Simulation summary

| Compound | Space group | Functional | Result |
|---|---|---|---|
| TeSe2 | P2 | r2SCAN+rVV10 | 5s orbital population per Te atom (occupied states) 1.9; occupied Te 5s band center relative to the valence band maximum -11.14 eV; 5p orbital population per Te atom (occupied states) 3.9; occupied Te 5p band center relative to the valence band maximum -2.96 eV; 4p orbital population per Se atom (occupied states) 4.1; occupied Se 4p band center relative to the valence band maximum -3.42 eV |
| K2PuHfS4 | P2/m | r²SCAN | 3p orbital population per S atom (occupied states) 4.8; normalized first moment of the occupied S 3p projected density of states about E_F -4.24 eV |
| K7NbP4 | Pmn2_1 | r2SCAN+rVV10 | 3p orbital population per K atom (occupied states) 6.0; occupied K 3p band center relative to the valence band maximum -14.50 eV; 4d orbital population per Nb atom (occupied states) 4.1; 3p orbital population per P atom (occupied states) 4.4; occupied P 3p band center relative to the valence band maximum -1.07 eV |
| Ca2Pd3Ga4Si | P-4m2 | r²SCAN | 4d orbital population per Pd atom (occupied states) 9.3; normalized first moment of the occupied Pd 4d projected density of states about E_F -3.54 eV; 4s orbital population per Ga atom (occupied states) 1.2; normalized first moment of the occupied Ga 4s projected density of states about E_F -6.58 eV; 4p orbital population per Ga atom (occupied states) 2.3; normalized first moment of the occupied Ga 4p projected density of states about E_F -3.14 eV |
| Pt2P | Cmc2_1 | r²SCAN | 5d orbital population per Pt atom (occupied states) 8.8; normalized first moment of the occupied Pt 5d projected density of states about E_F -4.08 eV; 3p orbital population per P atom (occupied states) 3.4; normalized first moment of the occupied P 3p projected density of states about E_F -5.95 eV |
| NiRh2Cu | I-4m2 | r²SCAN | 3d orbital population per Ni atom (occupied states) 8.8; normalized first moment of the occupied Ni 3d projected density of states about E_F -1.82 eV; 4d orbital population per Rh atom (occupied states) 8.3; normalized first moment of the occupied Rh 4d projected density of states about E_F -3.01 eV; 3d orbital population per Cu atom (occupied states) 9.7; normalized first moment of the occupied Cu 3d projected density of states about E_F -2.77 eV |
| Au4GaSn | Cmc2_1 | r²SCAN | 5d orbital population per Au atom (occupied states) 9.7; normalized first moment of the occupied Au 5d projected density of states about E_F -4.74 eV; 4s orbital population per Ga atom (occupied states) 1.4; normalized first moment of the occupied Ga 4s projected density of states about E_F -6.64 eV; 4p orbital population per Ga atom (occupied states) 2.3; normalized first moment of the occupied Ga 4p projected density of states about E_F -4.32 eV |
| NaAg2PuCl6 | R-3 | r2SCAN+U | 4d orbital population per Ag atom (occupied states) 9.9; occupied Ag 4d band center relative to the valence band maximum -2.04 eV; 6d orbital population per Pu atom (occupied states) 1.8; 5f orbital population per Pu atom (occupied states) 5.2; occupied Pu 5f band center relative to the valence band maximum -0.64 eV; 3p orbital population per Cl atom (occupied states) 5.5 |
| CeNiSnH | Pnma | r²SCAN | 5d orbital population per Ce atom (occupied states) 2.3; normalized first moment of the occupied Ce 5d projected density of states about E_F -3.04 eV; 4f orbital population per Ce atom (occupied states) 1.2; normalized first moment of the occupied Ce 4f projected density of states about E_F -0.42 eV; 3d orbital population per Ni atom (occupied states) 8.8; normalized first moment of the occupied Ni 3d projected density of states about E_F -2.09 eV |
| Zn3FeCr8Se16 | R3m | r²SCAN | 4p orbital population per Se atom (occupied states) 4.8; occupied Se 4p band center relative to the valence band maximum -3.34 eV |
| BiFeO3 (BFO) | Pm | r2SCAN+U | 2p orbital population per O atom (occupied states) 5.1; occupied O 2p band center relative to the valence band maximum -2.63 eV |
| CrFeAs | F-43m | r²SCAN | 3d orbital population per Cr atom (occupied states) 5.0; normalized first moment of the occupied Cr 3d projected density of states about E_F -2.47 eV; 3d orbital population per Fe atom (occupied states) 6.8; normalized first moment of the occupied Fe 3d projected density of states about E_F -3.09 eV; 4s orbital population per As atom (occupied states) 1.6; normalized first moment of the occupied As 4s projected density of states about E_F -12.10 eV |
| Pd8AgTe2 | Cm | r²SCAN | 5p orbital population per Te atom (occupied states) 3.9; normalized first moment of the occupied Te 5p projected density of states about E_F -5.33 eV |
| AgCd2InSe4 | I-42m | r2SCAN+rVV10 | 5p orbital population per In atom (occupied states) 1.6; 4p orbital population per Se atom (occupied states) 4.9; occupied Se 4p band center relative to the valence band maximum -2.47 eV |
| Fe6RhPt | P4/mmm | r²SCAN | 3d orbital population per Fe atom (occupied states) 6.7; normalized first moment of the occupied Fe 3d projected density of states about E_F -2.98 eV; 4d orbital population per Rh atom (occupied states) 8.4; normalized first moment of the occupied Rh 4d projected density of states about E_F -3.46 eV; 5d orbital population per Pt atom (occupied states) 9.0; normalized first moment of the occupied Pt 5d projected density of states about E_F -4.60 eV |
| MgNiF6 | R-3 | r2SCAN+U | 3d orbital population per Ni atom (occupied states) 7.7; occupied Ni 3d band center relative to the valence band maximum -3.66 eV; 2p orbital population per F atom (occupied states) 5.6; occupied F 2p band center relative to the valence band maximum -1.74 eV |
| YCu4As2 | P4_2/mnm | r²SCAN | 4p orbital population per As atom (occupied states) 4.1; normalized first moment of the occupied As 4p projected density of states about E_F -4.47 eV |
| C5H4OS3 | P2_1/c | r2SCAN+rVV10 | 3p orbital population per S atom (occupied states) 3.8; occupied S 3p band center relative to the valence band maximum -3.92 eV |
| Co3Ta2S8 | Pbam | r²SCAN | 3d orbital population per Co atom (occupied states) 7.6; normalized first moment of the occupied Co 3d projected density of states about E_F -2.02 eV; 5d orbital population per Ta atom (occupied states) 3.8; 3p orbital population per S atom (occupied states) 4.4; normalized first moment of the occupied S 3p projected density of states about E_F -3.47 eV |
| Cu3TiSe4 | P-43m | r²SCAN | 3d orbital population per Cu atom (occupied states) 9.6; normalized first moment of the occupied Cu 3d projected density of states about E_F -2.18 eV; 3d orbital population per Ti atom (occupied states) 2.9; normalized first moment of the occupied Ti 3d projected density of states about E_F -2.12 eV; 4p orbital population per Se atom (occupied states) 4.6; normalized first moment of the occupied Se 4p projected density of states about E_F -2.86 eV |
| Ag3UI2Br6 | C2/m | r2SCAN+U | 4d orbital population per Ag atom (occupied states) 9.9; occupied Ag 4d band center relative to the valence band maximum -2.61 eV; 6d orbital population per U atom (occupied states) 2.5; 5f orbital population per U atom (occupied states) 2.7; occupied U 5f band center relative to the valence band maximum -1.91 eV; 5p orbital population per I atom (occupied states) 5.4 |
| ZrPd6Sn | P4/mmm | r²SCAN | 5p orbital population per Sn atom (occupied states) 2.5; normalized first moment of the occupied Sn 5p projected density of states about E_F -4.44 eV |
| Cu2Ti3P6TeO24 | R3 | r²SCAN | 5s orbital population per Te atom (occupied states) 1.7; occupied Te 5s band center relative to the valence band maximum -9.88 eV; 5p orbital population per Te atom (occupied states) 1.6; occupied Te 5p band center relative to the valence band maximum -8.70 eV; 2p orbital population per O atom (occupied states) 5.0; occupied O 2p band center relative to the valence band maximum -5.48 eV |
| ZrAuZn2 | Cmcm | r²SCAN | 4d orbital population per Zr atom (occupied states) 3.4; normalized first moment of the occupied Zr 4d projected density of states about E_F -1.86 eV; 5d orbital population per Au atom (occupied states) 9.6; normalized first moment of the occupied Au 5d projected density of states about E_F -5.20 eV; 3d orbital population per Zn atom (occupied states) 10; normalized first moment of the occupied Zn 3d projected density of states about E_F -7.35 eV |